DFT results

| crystal | space group | system | functional | remark | ⁹¹Zr isotropic hyperfine coupling constant [MHz] |
|---|---|---|---|---|---|
| monoclinic ZrO2 | P21/c | La on Zr's site, charge +1, spin 1, about C1 symmetry, nucleus: Zr with 7 O at 2.03 to 2.33 Å, 3.96 Å from the atom with the most spin | r2SCAN on HSE06 geometries | a lower, rearranged state exists; the isotropic part is numerically unsure by about 3 MHz; the isotropic part lacks core polarization; in a test radical the isotropic part was over 25% off the all-electron value | -3.15 |